formula, symmetry, theory, remark, formation energy per atom [eV/atom]
Hf2SnGeO8, Pmmm, SevenNet-0 (machine-learned potential), -, -2.58
Mn₃Sn, "Pm3̄m, no. 221", DFT-LDA, not the ground state, 0.28